First-principles data

Task: estimate the RPBE on r²SCAN geometries result for carbon interstitial at a coherent twin boundary (CTB) lying on (112) in Mo (molybdenum) (Im-3m, no. 229) (remark: not checked against measurements; may not be converged with the cell's size).
Answer: defect–fault interaction energy at the energetically preferred fault site, negative if attractive -1.201 eV

Q: What does HSE06 on r²SCAN geometries give for Se substituting for N at the I2 intrinsic stacking fault on (0001) in InN (indium(III) nitride) (P63mc, no. 186) (net charge +1 e) (remark: not checked against measurements)?
A: The dopant segregation energy at the site closest to the fault plane, taken from the side of the polar fault with the lower dopant energy, negative values meaning segregation is favored is -0.058 eV and the minimum segregation energy over sites near the planar fault, for the side of the polar fault on which the defect has the lower energy, negative if bound to the fault is -0.054 eV.

Task: estimate the PBEsol on rescaled r²SCAN geometries (VASP) result for Y_Ga at the (111) intrinsic stacking fault in GaAs (gallium(III) arsenide) (F-43m, no. 216) (net charge 0 e) (remark: not checked against measurements).
Answer: ΔE_seg (site adjacent to the fault plane, nearest position, negative = segregation favored) -0.189 eV

Task: estimate the HSE06 on r²SCAN geometries result for Be on In's site at the antiphase boundary on (110) in InP (F-43m) (after sliding sideways from the ideal structure, charge -1) (remark: not checked against measurements; the reference site may not be converged).
Answer: ΔE_seg (site adjacent to the fault plane, nearest position, negative = segregation favored) 0.125 eV and E_seg at the most stable site near the fault, negative for binding 0.069 eV

Task: estimate the PBEsol on rescaled r²SCAN geometries (VASP) result for Mg_Al at the (111) intrinsic stacking fault in Al (aluminum) (Fm-3m, no. 225) (remark: not checked against measurements).
Answer: ΔE_seg (site adjacent to the fault plane, nearest position, negative = segregation favored) -0.022 eV

Task: estimate the r²SCAN (VASP) result for hydrogen interstitial at a coherent twin boundary (CTB) lying on (111) in GaP (gallium(III) phosphide) (F-43m, no. 216) (rotational twin, defect charge q = +1) (remark: not checked against measurements; uncertain by about 0.005 eV from the potential step across the fault).
Answer: minimum segregation energy over sites in the planar fault, for the side of the polar fault on which the defect has the lower energy, negative if bound to the fault -0.044 eV

Q: What does r2SCAN give for Al_Ta at the unstable stacking fault along the 1/2[1-11] slip path on (110) in Ta (tantalum metal) (Im-3m, no. 229) (remark: not checked against measurements)?
A: The ΔE_seg (site adjacent to the fault plane, nearest position, negative = segregation favored) is -0.106 eV and the Δγ per 1% of sites (dilute random solution estimate) is -1.3 mJ/m².

Task: estimate the HSE06 on r²SCAN geometries result for the He interstitial at an extrinsic (111) SF in SiC (silicon carbide) (F-43m, no. 216) (net charge 0 e) (remark: not checked against measurements).
Answer: minimum segregation energy over sites in or beside the fault (negative for attraction) -0.556 eV